crystal, space group, case, method, net spin magnetisation per cell [Bohr magnetons], highest spin magnetic moment among all atomic sites [Bohr magnetons]
MgV2O6, Amm2, "neutral O vacancy (2-fold site), 36-atom cell", r2SCAN, 2, 0.668